r2SCAN molecular dynamics run on reconstructed, initially unterminated m-HfO₂(001) with 2 F substituting for each O (8.5 per nm²), recoil ejection of HfF5 from the surface, Hf at z_top − 1.57 Å (z_top = highest atom), HfF₅ kicked as one unit along the outward normal with its shared ligands, bonded to the surface via 1 Hf-O, 1 Hf-F and 5 F-Hf, A = 1.06 nm², T = 0 K, 9.425 eV recoil, single trajectory, fragment = kicked atoms + ligands that went with them − any that came off (remark: may be off, as the trajectory didn't conserve energy well) finished: m_sph of the departing fragment at t = 23.04 fs = 0.00 μ_B, m_sph of the departing fragment at t = 47.04 fs = 0.00 μ_B, m_sph of the departing fragment at t = 77.04 fs = 0.00 μ_B, m_sph of the departing fragment at t = 112.64 fs = 0.00 μ_B, m_sph of the departing fragment at t = 169.64 fs = 0.00 μ_B, m_sph of the departing fragment at t = 253.64 fs = 0.00 μ_B